DFT results

Within DFT (r2SCAN), MnCo₅ (P6̄2m) is found to have an occupation n_3d per Mn atom of 5.8, an occupied Mn 3d band center relative to the Fermi level of -2.44 eV, an occupation n_3d per Co atom of 7.8 and an occupied Co 3d band center relative to the Fermi level of -2.73 eV.
Rb₆PaO₆ (R3̄) was studied in DFT (r2SCAN), where its occupation n_2p per O atom equals 5.0 and its occupied O 2p band center relative to the Fermi level equals -1.21 eV.
Within r2SCAN+U+rVV10, Mn₃GeBr₈ (R3̄m) is found to have an occupation n_3d per Mn atom of 5.2, a VBM-referenced center of mass of the occupied Mn 3d partial DOS of -3.68 eV, an occupation n_4s per Ge atom of 2.0, a VBM-referenced center of mass of the occupied Ge 4s partial DOS of -6.10 eV, an occupation n_4p per Ge atom of 1.7 and an occupation n_4p per Br atom of 5.5.
C₁₈H₈BrClF₂O₃ (P1̄) was studied in r2SCAN+rVV10, where its occupation n_4p per Br atom equals 5.0, its VBM-referenced center of mass of the occupied Br 4p partial DOS equals -2.35 eV, its occupation n_3p per Cl atom equals 5.0, its VBM-referenced center of mass of the occupied Cl 3p partial DOS equals -3.25 eV, its occupation n_2p per F atom equals 5.1 and its VBM-referenced center of mass of the occupied F 2p partial DOS equals -6.18 eV.
Within DFT (r2SCAN), La₄Ce₃YN₈ (R3̄m) is found to have an occupation n_4f per Ce atom of 1.0, an occupied Ce 4f band center relative to the Fermi level of -1.11 eV, an occupation n_4d per Y atom of 1.3, an occupied Y 4d band center relative to the Fermi level of -2.52 eV, an occupation n_2p per N atom of 4.0 and an occupied N 2p band center relative to the Fermi level of -2.54 eV.
Tb₂MnGa₆ (Fm3̄m) was studied in DFT (r2SCAN), where its occupation n_4p per Ga atom equals 2.1 and its occupied Ga 4p band center relative to the Fermi level equals -3.34 eV.
Zn2TiWO6 (R3) was studied in r2SCAN+U, where its occupation n_2p per O atom equals 5.1 and its VBM-referenced center of mass of the occupied O 2p partial DOS equals -4.65 eV.
Within DFT (r2SCAN), Zr₃TiSb₂P₂ (P3m1) is found to have an occupation n_5p per Sb atom of 3.6, an occupied Sb 5p band center relative to the Fermi level of -2.90 eV, an occupation n_3p per P atom of 3.8 and an occupied P 3p band center relative to the Fermi level of -4.06 eV.
La₂RhPd₃P₄ (P4̄m2) was studied in DFT (r2SCAN), where its occupation n_4d per Pd atom equals 9.1, its occupied Pd 4d band center relative to the Fermi level equals -4.14 eV, its occupation n_3p per P atom equals 3.5 and its occupied P 3p band center relative to the Fermi level equals -4.17 eV.
GaOF (P4₁2₁2) was studied in DFT (r2SCAN), where its occupation n_2p per F atom equals 5.5 and its VBM-referenced center of mass of the occupied F 2p partial DOS equals -3.52 eV.
Within DFT (r2SCAN), Zr2TaAl (P4/mmm) is found to have an occupation n_4d per Zr atom of 3.1, an occupied Zr 4d band center relative to the Fermi level of -1.52 eV, an occupation n_5d per Ta atom of 4.0, an occupied Ta 5d band center relative to the Fermi level of -1.19 eV, an occupation n_3p per Al atom of 2.3 and an occupied Al 3p band center relative to the Fermi level of -2.16 eV.
BaSr₂Ga₂Ge₂ (Immm) was studied in DFT (r2SCAN), where its occupation n_5p per Ba atom equals 6.0, its occupied Ba 5p band center relative to the Fermi level equals -13.53 eV, its occupation n_4s per Ga atom equals 1.2, its occupied Ga 4s band center relative to the Fermi level equals -6.52 eV, its occupation n_4p per Ga atom equals 2.5 and its occupied Ga 4p band center relative to the Fermi level equals -2.61 eV.